DFT results

At the DFT-r2SCAN level, YFe2In (Pmma) shows a m(Y) of -0.17 μB and a m(In) of -0.05 μB.
According to r2SCAN+U+rVV10, Rb₂CoMnBr₆ (P1̄) has a m(Co) of -2.64 μB and a m(Mn) of 4.50 μB.
At the DFT-r2SCAN level, EuAl₂As₂O₇ (R32) shows a m(Eu) of 6.80 μB.
According to DFT-r2SCAN, La₂MgAl₂ (P4/mbm) has a m(La) of 0.11 μB and a m(Mg) of 0.04 μB.
At the r2SCAN+U level, VF₃ (I4₁/a) shows a m(V) of 1.54 μB.
According to r2SCAN+U, Cu₃RuF₈ (P2₁) has a m(Ru) of 0.70 μB.
At the r2SCAN+U+rVV10 level, Cs₃Mn₂I₈ (R3̄m) shows a m(Mn) of 4.39 μB.
According to DFT-r2SCAN, Mn₂PdCuSb₂ (R3m) has a m(Pd) of 0.14 μB and a m(Cu) of 0.09 μB.
At the DFT-r2SCAN level, Cr23C6-type Co₂₀Al₃B₆ shows a m(B) of -0.10 μB.
According to DFT-r2SCAN, CoRuIr₂ (I4/mmm) has a m(Co) of 1.87 μB, a m(Ru) of 0.19 μB and a m(Ir) of 0.18 μB.
At the DFT-r2SCAN level, BaMg2NiIn (P4/mmm) shows a m(Ba) of 0.16 μB and a m(Ni) of 0.24 μB.
According to DFT-r2SCAN, Sc2Mn2Co15 (R-3m) has a m(Sc) of -0.37 μB and a m(Mn) of 3.47 μB.